Calculated properties

- tungsten (110) (clean starting surface, added oxygen coverage 14.2 nm⁻²), recoil ejection of O from the surface, outward normal impulse on an outermost oxygen atom bound to the surface via 3 tungsten neighbors, recoil energy 7.217 eV, one trajectory in a 0.85 nm² simulation cell at 0 K: r2SCAN molecular dynamics kinetic energy of the O along the normal (at 6.04 fs) 5.28 eV, kinetic energy of the O along the normal (at 13.99 fs) 2.23 eV, kinetic energy of the O along the normal (at 26.02 fs) 1.05 eV, kinetic energy of the O along the normal (at 43.04 fs) 0.52 eV, kinetic energy of the O along the normal (at 64.04 fs) 0.35 eV
- post-reactive complex in the gas-phase abstraction reaction of Nb(CH₃)₃Cl₂ with NH₂ to give Nb(CH₂)(CH₃)₂Cl₂ and NH₃, in the doublet electronic state: ωB97X-D3(BJ) C-H distance (bond that the reaction breaks) 2.77 Å, C-H Mayer bond order (bond that the reaction breaks) 0.00, N-H distance (bond that the reaction forms) 1.01 Å, N-H Mayer bond order (bond that the reaction forms) 0.96
- amorphous In-Ga-Zn oxide (In:Ga:Zn = 1:1:2), O atom (bonded to 1 In, 1 Ga and 1 Zn; 3.40 Å from the defect) at an O vacancy (charge +2; the missing O was bonded to 2 In, 1 Ga and 1 Zn; nearest metals In at 2.3 Å, Zn at 2.5 Å, Ga at 2.8 Å, In at 2.8 Å and Ga at 3.0 Å): HSE06 on r2SCAN geometries (remark: such values missed their lab check; a learned potential made the glass) quadrupole coupling C_Q of ¹⁷O 6.06 MHz
- monoclinic HfO₂, La–La defect pair (La_Hf–La_Hf), charge -1, spin 1/2, about C1 symmetry, nucleus: O with 2 Hf at 2.15 to 2.16 Å and 1 La at 2.54 Å, with the most spin: HSE06 (remark: this charge is never the stable one) isotropic ¹⁷O hyperfine coupling a -48.0 MHz, axial ¹⁷O hyperfine coupling b (A∥ = a + 2b) -122 MHz, quadrupole coupling eQVzz/h of ¹⁷O -14.3 MHz, field-gradient asymmetry η 0.31, net spin on the atom (in its Voronoi cell) 0.815 electrons, net s spin on the atom (in its PAW sphere) 0.012 electrons
- O/Ag(111) with 20.8 O atoms nm⁻² adsorbed on the originally clean surface, reaction H2O(g) → O(surface) + H2(g), in-plane supercell area: 0.86 nm2: r2SCAN+rVV10 (remark: this method missed its lab check; a rebuilt layer, which a real surface needn't reach; the slab may be too thin) mean reaction energy (from zero up to this coverage) 2.00 eV
- H transfer from adsorbed CH₂CNH to the Ni/Si-terminated NiSi(010) surface (unit cell with b < a < c) to give CH₂CN* and H*: harmonic transition-state theory on optB88-vdW//rev-vdW-DF2 (remark: the same calculation in rev-vdW-DF2 missed its lab check on barriers) log10 of the forward rate constant in s⁻¹ (200 °C) 0.1, log10 of the forward rate constant in s⁻¹ (300 °C) 2.3, log10 of the forward rate constant in s⁻¹ (400 °C) 3.9, log10 of the backward rate constant in s⁻¹ (300 °C, per site at unit coverages) 4.4, log10 of the reaction probability per collision from the gas (300 °C) 0.0
- gaseous C2HCl3, name: trichloroethylene: G0W0@ωB97X-D3(BJ)//ωB97X-D3(BJ) binding energy of occupied level 1 (counted from the highest, with levels of like energy grouped) 9.7 eV, binding energy of occupied level 2 (counted from the highest, with levels of like energy grouped) 11.8 eV, binding energy of occupied level 3 (counted from the highest, with levels of like energy grouped) 12.4 eV, binding energy of occupied level 4 (counted from the highest, with levels of like energy grouped) 12.8 eV, binding energy of occupied level 5 (counted from the highest, with levels of like energy grouped) 13.0 eV, binding energy of occupied level 6 (counted from the highest, with levels of like energy grouped) 14.7 eV
- RuCl₂(CO)* → RuCl(CO)* + Cl* on Al/Ru-terminated RuAl(110): harmonic transition-state theory on optB88-vdW//rev-vdW-DF2 (remark: the same calculation in rev-vdW-DF2 missed its lab check on barriers) log10 of the forward rate constant in s⁻¹ (200 °C) 10.7, log10 of the forward rate constant in s⁻¹ (300 °C) 11.0, log10 of the forward rate constant in s⁻¹ (400 °C) 11.2, log10 of the backward rate constant in s⁻¹ (300 °C, per site at unit coverages) 9.4
- 4H-CSi, Ga dopant on a Si site complexed with a vanadium dopant on a Si site, 4H polytype, charge state 0, first Si site: 4 C neighbours at 1.89–1.90 Å, second Si site: 4 C neighbours at 1.88–1.89 Å: r2SCAN Bader charge of Si (mean over 4 atoms 4.1 Å from the defect's centre) 2.76 e, Bader charge of C (one atom 4.5 Å from the defect's centre) -2.77 e, Bader charge of Si (one atom 4.6 Å from the defect's centre) 2.77 e
- tetragonal P4mm PbZr₀.₅Ti₀.₅O₃(001) ferroelectric capacitor with Cu(001) electrodes under short-circuit boundary conditions, 16 cation planes thick, ending in (Zr,Ti)O2 below and PbO above, ordered alloy, fcc Cu strained to fit the film, single domain, polarized away from the top interface, at the interface that the polarization points away from: r2SCAN+rVV10 (remark: not checked against measurements; an interface reacted) distance from the film's outermost cations to the electrode's first plane 2.51 Å, buckling of the electrode's first plane 0.27 Å, Bader charge of the nearer half of the electrode 2.85 e/nm², mean Bader charge of the film's outermost O -1.20 e, greatest height of the film's O beyond its outermost cations 1.43 Å
- gaseous MgCp(vinyl), name: (cyclopentadienyl)(vinyl)magnesium: binary-encounter-Bethe (BEB) theory on G0W0 levels//ωB97X-D3(BJ) (remark: this method missed its lab check) peak total electron-impact ionization cross section 20.2 Å²
- wurtzite Al₀.₆₇Sc₀.₃₃N(0001) film sandwiched between two Mo(110) electrodes under short-circuit boundary conditions, 8 cation planes thick, ordered alloy with zigzag chains of the rarer cation, bcc Mo strained to fit the film, single domain, with 1/3 F added for each outermost cation at its top interface, polarized away from the top interface, planes counted from the interface that the polarization points away from: r2SCAN+rVV10 (remark: not checked against measurements; an interface reacted) out-of-plane polar cation-anion offset in cation plane 7 0.51 Å, out-of-plane polar cation-anion offset in cation plane 8 0.54 Å